DFT results

orthorhombic Mn₂HgSSe₂ (space group No. 44); MACE-MPA-0 (machine-learned potential) (remark: without LO-TO splitting); ω_max(Γ) 257 cm^-1
trigonal CdY₂Se₄ (space group No. 156), under 1.5 GPa pressure; GGA-PBEsol (remark: without LO-TO splitting); ω_max(Γ) 323 cm^-1